According to r2SCAN on r2SCAN+rVV10 geometries, a C atom (bonded to O and W, and to 3 Ru of the surface; one of 2 alike) of intact adsorbed W(CO)6 on pristine ruthenium (0001) substrate (coverage 0.99 per nm²) (remark: at best metastable, as a reacted form is lower) has a net Bader charge of the carbon atom in the ground state of 0.35 e, a net Bader charge of the core-ionized carbon atom, core-hole charge included of -0.33 e, a Bader electrons gained by the adsorbate upon core-hole creation (overestimates the charge transfer) of 1.13 and a max–min spread in initial-state C 1s chemical shifts among like atoms of 0.18 eV.
At the r2SCAN on r2SCAN+rVV10 geometries level, a C atom (in CH3AlCl; bonded to 3 H and Al) of reacted AlMe2Cl (split into CH3AlCl (on Mo and O) and CH3 (on Mo)) on Mo(110), with half a layer of O in threefold hollows (2×1) (coverage 0.89 per nm²) (remark: other products may be lower) shows a net Bader charge of the carbon atom in the ground state of -0.73 e.
According to r2SCAN on r2SCAN+rVV10 geometries, a C atom (in C5HF6O2; bonded to 3 F and C; C-F 1.32 to 1.38 Å, C-C 1.53 Å) of reacted hexafluoroacetylacetone (enol) (split into C5HF6O2 (on Hf) and H (on O)) on pristine monoclinic HfO₂(1̄11) (coverage 0.76 per nm²) (remark: other products may be lower; less sure, as electrons probably drifted into a level that the hole pulls down) has a net Bader charge of the core-ionized carbon atom, core-hole charge included of 0.88 e and a Bader electrons gained by the adsorbate upon core-hole creation (overestimates the charge transfer) of 0.16.
At the r2SCAN on r2SCAN+rVV10 geometries level, a C atom (in C2H4O2; bonded to 3 H and C) of reacted acetic acid (turned into C3H7O2 (with CH3 from the slab, on Si)) on amorphous SiO2 with 2.1 OSiMe3 and 2.1 OH per nm² (coverage 0.69 per nm²) (remark: one small patch, and a learned potential made the glass; the surface is metastable, as it has a lower form; other products may be lower) shows a net Bader charge of the carbon atom in the ground state of 0.10 e, a net Bader charge of the core-ionized carbon atom, core-hole charge included of -1.09 e and a Bader electrons gained by the adsorbate upon core-hole creation (overestimates the charge transfer) of 0.21.